Calculated properties

compound; symmetry; case; theory; remark; result
amorphous InGaZnO4 (cooled at 270 K/ps); -; "O atom (bonded to 1 In, 1 Ga and 1 Zn; to 2 In, 1 Ga and 1 Zn without the defect; 3.98 Å from the defect) at an O vacancy holding one H (charge -1; as H on metal; the missing O was bonded to 2 In and 1 Zn; nearest metals In at 1.9 Å, In at 2.0 Å, In at 2.6 Å, Ga at 3.2 Å and Ga at 3.3 Å)"; LAK on r2SCAN geometries; "such values missed their lab check; a learned potential made the glass; metals trap two of the electrons, and in HSE06 such forms are almost never as stable as charge +1; includes a lasting rearrangement of the glass"; quadrupole coupling C_Q of ¹⁷O 2.53 MHz
ZrHfO4; Pc; hydrogen at an interstitial site (H_i), ordered phase of the alloy, minimum-energy defect configuration at each q; r2SCAN meta-GGA; not checked against measurements; "relaxation volume (charge +1, Fermi level at the valence band top) 1.7 Å³; relaxation volume (charge +1, Fermi level at the conduction band bottom) 3.8 Å³; slope of the formation energy with tensile biaxial strain in the (001) plane (charge +1, Fermi level at the valence band top) -27 meV/%; slope of the formation energy with tensile strain under uniaxial stress along [100] (charge +1, Fermi level at the valence band top) -33 meV/%"
surface reaction CH3CHCH2_ads → CH2CHCH2_ads + H_ads on CoAl(110), Al/Co termination; -; -; harmonic transition-state theory on r2SCAN+rVV10//rev-vdW-DF2; "the same calculation in rev-vdW-DF2 missed its lab check on barriers; the slab's lower magnetic state isn't used"; "log10 of the forward rate constant in s⁻¹ (200 °C) 8.3; log10 of the forward rate constant in s⁻¹ (300 °C) 9.2; log10 of the forward rate constant in s⁻¹ (400 °C) 9.8; log10 of the backward rate constant in s⁻¹ (300 °C, per site at unit coverages) 6.0; log10 of the reaction probability per collision from the gas (300 °C) 0.0"
Si vacancy near the interface of pseudomorphic Si0.5Ge0.5 on Si(001); -; 0.7 Å from interface 1 into the Si, bonds to 1 Ge and 3 Si; HSE06 hybrid DFT; one site in one model; "net spin moment (charge state +1) 1 μB; shortest distance across the vacancy, Si-Ge (charge state +1) 3.09 Å; largest Hirshfeld spin of one atom, on Si (charge state +1) 0.43 μB"
ZrN; Fm-3m; free-standing 0.4 nm thick (111) film, 3 atomic layers, symmetric Zr termination; r2SCAN meta-GGA; "this method missed its lab check on elements' work functions; magnetic here, unlike the bulk, perhaps spuriously"; work function 4.37 eV
beta-SiC; -; scandium replacing carbon (ScC), charge state +3, off-site Sc (interstitial–vacancy-like), free-carrier scattering neglected, defect concentration 1×10²⁰ cm⁻³, 300 K, RTA; PBEsol (partly with r2SCAN force constants) + T-matrix and Boltzmann transport; "the same calculation in r2SCAN missed its lab check on dopants that give free carriers; the defect's scattering is probably a little low; from a small supercell, whose images affect the defect strongly"; "phonon frequency (below which 50% of the heat is carried) 2.0 THz; phonon mean free path (below which 50% of the heat is carried) 580 nm"
silanol-terminated SiO2 (α-cristobalite, (101) face) with 4.9 single ≡Si–OH sites per nm²; -; "Hf atom (in C6H20HfLaN3O2; bonded to O and 3 N) of the adsorbed product of the step La-O-H* + Hf(NMe2)4 → La-O-Hf(NMe2)3* + HNMe2 (earlier: LaCp3 binds at O-H and loses Cp as CpH, then H2O replaces the grafted group's Cp with OH, releasing CpH (twice)), areal coverage of 0.61 per square nanometer"; r2SCAN on r2SCAN+rVV10 geometries; "the product may have lower forms; less sure, as electrons probably drifted into a level that the hole pulls down"; "Bader charge of Hf (with the core hole, counting its charge) 2.37 e; adsorbate's gain of Bader electrons with the core hole (which overstates the charge transfer) 0.10"
CH3OH* ⟶ CH3O* + H* at the Si-terminated (011) facet of RhSi (MnP structure type, lattice constants b < a < c); -; -; rev-vdW-DF2; this method missed its lab check; "activation barrier from the adsorbed reactant 0.27 eV; energy of the transition state relative to the gas-phase reactant -0.63 eV"
amorphous Si3N4 with surface densities of 4.3 NH2 and 4.3 NH per nm²; -; "reaction N-H* + HfCp(OMe)3 → N-Hf(C5H5)(OMe)2* + MeOH (HfCp(OMe)3 = (cyclopentadienyl)trimethoxohafnium) at a full inhibitor layer of acetic acid (bound by AcOH + NH2* → C2H3O2* + NH3; 4.3 per nm²), less one molecule per cell,, 10 Pa gas pressure, 1.16 nm² cell"; transition-state theory on rev-vdW-DF2//r2SCAN+rVV10; "not checked against measurements; its edge-sharing tetrahedra may be unusually reactive; one patch of a glass that a learned potential made; the slab has a lower form; with estimated vibrations"; "log10 of the net rate per site in s⁻¹, ignoring competing reactions (150 °C) -9.3; log10 of the net rate per site in s⁻¹, ignoring competing reactions (250 °C) -8.8; log10 of the net rate per site in s⁻¹, ignoring competing reactions (350 °C) -8.4"
(111) slab in vacuum with 5 cation layers cleaved from bulk cubic ZrO2 (space group P-43m); -; adsorbates: none, symmetry: constrained; LDA on r2SCAN+rVV10 geometries; "not checked against measurements; keeps its phase only while its symmetry is held"; "surface energy (mean of both faces) 1.37 J/m2; energy relative to the bulk monoclinic (P21/c) phase 449.9 meV per cation; magnitude of the difference between its faces' vacuum levels 0.07 eV"
adatom of H on free-standing puckered monolayer GeS; -; -; rev-vdW-DF2; not checked against measurements; binding energy of the free neutral atom to the sheet (positive if bound) 1.26 eV
the sixth intermediate in the aqueous cleavage of the Si-N bond of Si(NH2)2(OH)-NHSiH3 (a cluster model of silicon nitride) by water (helped by H3PO4); -; "3 further explicit waters, etchant at 1 mol/L, associative path; at this point: adduct"; ωB97M-V/SMD//B3LYP-D4; -; "Si-N Wiberg bond order (bond to the leaving group) 0.48; intrinsic atomic orbital charge on the central Si 1.81 e; intrinsic atomic orbital charge on the leaving N -0.94 e"